Simulation summary

Sr5SSe4 [I4/mmm] by rMS-RPBEl (remark: doubtful) → electron effective mass 0.40 m_e
Sn3Se4(001) surface [C2/m], 6.2 Å film by HSE06 hybrid DFT → ionization potential 5.4 eV